DFT results

crystal, case, functional, remark, stable charge across the gap of amorphous InGaZn4O7 [e]
In-on-Al substitutional defect near the amorphous Al2O3/amorphous InGaZn4O7 heterointerface, "5.1 Å from interface 2 in a-Al2O3, coordinated by 5 O", HISS, one site in one model; shallow levels aren't counted, 0.00
interstitial Zn near the interface of amorphous HfO2 on amorphous InGaZn4O7, "5.9 Å into the amorphous HfO2 from interface 1, bonded to 5 O at charge +2", HISS, one site in one model; shallow levels aren't counted; includes a wider rearrangement of the stack, 2